Simulation summary

Formula; Space group; Case; Theory; Remark; Result
Y-doped m-HfO2 (P21/c), 18.8 cat% Y, with 4.69% compensating O vacancies; -; stress-free, one quasi-random Hf26Y6O61 cell; r²SCAN; -; "short lattice constant of the pseudocubic cell 5.189 Å; intermediate edge length of the pseudocubic cell 5.208 Å; largest pseudocubic lattice parameter 5.334 Å"
pristine molybdenum (110) substrate; -; "C atom (bonded to H and 2 C, and to Mo of the surface; one of 4 alike) of intact adsorbed MgCp2, coverage 0.89 per nm²"; PBEsol ΔSCF on r²SCAN+rVV10 geometries; "not checked against measurements; partly dissociated, with a bond stretched by over 18%"; core-level C 1s binding-energy shift (relative to C bonded to H, 2 C and Mg in gaseous MgCp2, after adding the adsorbate-free surface's work function) -1.41 eV
lutetium-doped wurtzite GaN (41.7% of cation sites); -; stress-free, one quasi-random Ga28Lu20N48 cell; HSE06; the same calculation in r2SCAN+rVV10 missed its lab check; "ion-clamped dielectric constant perpendicular to c 5.46; εzz^∞ (z ∥ c) 5.58"
amorphous InGaZnO4 quenched at 270 K/ps; -; "O atom (bonded to 1 In, 1 Ga and 1 Zn; 2.45 Å from the defect) at an O vacancy holding two H (charge 0; as two H on metals; the missing O was bonded to 2 In and 2 Zn; nearest metals Zn at 1.8 Å, Zn at 2.0 Å, In at 2.2 Å, Ga at 3.4 Å and Ga at 3.5 Å)"; r²SCAN; "such values missed their lab check; a learned potential made the glass; includes a lasting rearrangement of the glass; the sign means little, as η is near 1"; "¹⁷O C_Q 4.18 MHz; η (EFG) 0.93"
α-cristobalite SiO2(101) with 4.9 single silanols per nm²; -; "surface O atom (bonded to Si, and to Si of the adsorbate; 0.4 Å below the adsorbate-free surface's top heavy atom) beside the adsorbed product of the step O-H* + Si(nPr)(OMe)3 → O-Si(nPr)(OMe)2* + MeOH, coverage 0.61 per nm²"; r²SCAN+rVV10; the product may have lower forms; "O–Si bond length 1.61 Å; d(O–Si_ads) 1.62 Å"
Ti(CH3C(CH2)CH3)(CH3)Cl2 adsorbed on Al-terminated γ-TiAl(110); -; -; RPBE//rev-vdW-DF2; "the same calculation in rev-vdW-DF2 missed its lab check; some starts fell apart, so it may be short-lived"; formation energy ΔEf with respect to solid titanium and gaseous CH4, HCl and H2 1.70 eV
clean (0001) surface of ruthenium; -; "reaction HfI4 → HfI4* (between the inhibitors) at a full inhibitor layer of butanal (bound by butanal → C4H7O* + ½ H2; 3.8 per nm²), 1.57 nm² cell"; r²SCAN+rVV10; "not checked against measurements; the inhibitors move aside, over an unknown barrier"; ΔEr for forming the adsorbed products from the non-interacting reactants -2.58 eV
*CH3CCHC(CH2)O → *CH3CCHCCH2 + *O on NiSi2(111) (Si-terminated); -; -; r²SCAN+rVV10//rev-vdW-DF2; "the same calculation in rev-vdW-DF2 missed its lab check; the barrier may be too low, as DFT didn't follow the whole path"; activation energy (Ea) relative to the adsorbed reactant state 1.00 eV
reaction Mo(NH3)* → Mo* + NH3* on Mo/N-terminated β-Mo2N(001); -; -; harmonic transition-state theory on rev-vdW-DF2; this method missed its lab check on barriers; "log10 k_fwd (s⁻¹) at 200 °C 4.5; log10 k_fwd (s⁻¹) at 300 °C 5.8; log10 k_fwd (s⁻¹) at 400 °C 6.8"
*CH3CH2CH2CH3 → *CH3CH2CH2CH2 + *H on CoSi2(111) (Si-terminated); -; -; harmonic transition-state theory on r²SCAN+rVV10//rev-vdW-DF2; the same calculation in rev-vdW-DF2 missed its lab check on barriers; "log10 k_fwd (s⁻¹) at 200 °C 1.2; log10 k_fwd (s⁻¹) at 300 °C 3.0; log10 k_fwd (s⁻¹) at 400 °C 4.3; log10 of the reverse rate constant in s⁻¹ at 300 °C, per site at unit coverages 0.7; log10 of the reaction probability per incident gas molecule at 300 °C -9.6"
CH3CHC* → CH2CHC* + H* on Ir(111); -; -; optB88-vdW//rev-vdW-DF2; the same calculation in rev-vdW-DF2 missed its lab check; activation energy (Ea) relative to the adsorbed reactant state 0.88 eV
F⁻ formation from gas-phase InF by electron attachment with loss of atomic In; -; -; ωB97M-V//ωB97X-D3(BJ); not checked against measurements; thermochemical threshold Eth(0 K) 2.01 eV
SnF4(001); -; reaction Sn* + 4 F* + CH4(g) → Sn vacancy + SnF3(CH3)(g) + HF(g) at a top Sn atom (originally bonded to 6 F), 1.65 nm² cell; rev-vdW-DF2//r²SCAN+rVV10; r2SCAN+rVV10 missed its lab check on which materials etch; ΔE_rxn per atom removed (overall reaction) 3.49 eV
Ti(OiPr)4 adsorbed on fluorinated α-Al2O3(0001), with 15.3 bridging F per nm²; -; coverage 0.73 per nm², intact; r²SCAN+rVV10; -; "energy cost of deforming the surface to its adsorbed geometry 0.02 eV; adsorbate distortion energy 0.05 eV; interaction energy between the deformed adsorbate and the deformed surface -0.87 eV; E_ads,nl (nonlocal dispersion part of the adsorption energy) -0.65 eV"
TiP; P63/mmc; r2SCAN structure; PBEsol + Boltzmann transport with a constant mean free path; not checked against measurements; "transverse Lorentz-force magnetoresistance Δρ/ρ (mean over three axes, B × MFP = 100 T nm) 2.4 %; transverse Lorentz-force magnetoresistance Δρ/ρ (mean over three axes, B × MFP = 1000 T nm) 57 %; orbital LMR at B × MFP = 100 T nm (mean of three axes) 1.4 %; orbital LMR at B × MFP = 1000 T nm (mean of three axes) 21 %"
a-In–Ga–Zn–O with cation ratio In:Ga:Zn = 4:2:3; -; O atom (neighbours Ga at 1.81 Å (which has 4 O), Zn at 2.05 Å (4 O), In at 2.14 Å (6 O)), defect-free, quenched sample 4, 1 eV broadening, energy scale calibrated to ZnO's measured peak; r²SCAN with a full core hole; "not checked against measurements; a learned potential made the glass"; "σ_peak (O K-edge absorption, 1st of 4 peaks) 1.07 Mb; O K-edge absorption cross section at the 2nd of 4 peaks 0.80 Mb; σ_peak (O K-edge XAS, peak 3 of 4) 0.53 Mb; O K-edge absorption cross section at the 4th of 4 peaks 0.46 Mb"